DD-r²SCAN predicts that the vacancy-C pair (V(Si)–C(Si)) in 4H-SiC (on the hexagonal site of Si and the quasi-cubic site of Si, net spin 0 μB at charge 0 and 1 μB at charge -1, in a metastable form at charge -1) (remark: the spin is unsure; may be a broken-symmetry spin state; other motions may carry the capture; such barriers missed their lab check, and real ones can be far lower) has a non-radiative electron-capture barrier by Marcus theory, starting from charge state 0 of 1.38 eV.